First-principles data

We ran HSE06+D3(BJ) on Hf2TiSe3S3 (P1) (at 3 GPa) and found that its calculated minimum direct band gap is 1.255 eV. We ran HSE06 on Rb2PbCd2Se4 (C2/m) and found that its calculated minimum direct band gap is 2.507 eV. We ran HSE06 on scandium silver telluride (ScAgTe2) (P-42_1m) and found that its calculated minimum direct band gap is 1.090 eV. We ran DD-RSH-CAM on Ga2Sc2BN5 (Imm2) and found that its calculated minimum direct band gap is 3.488 eV. We ran HSE06 on InBP2 (R3m) (+2.4% strain applied along the [1-100] axis) and found that its calculated minimum direct band gap is 0.727 eV. We ran HSE12 on K2Li2SnSe4 (C2/m) and found that its calculated minimum direct band gap is 1.450 eV. When CaV2O6 (calcium metavanadate) (C2/m) (-1% strain applied along the [001] axis) is calculated with TPSSh, the calculated minimum direct band gap is 3.910 eV. We ran HSE06 on InGaAl4N6 (Cm) and found that its calculated minimum direct band gap is 3.628 eV.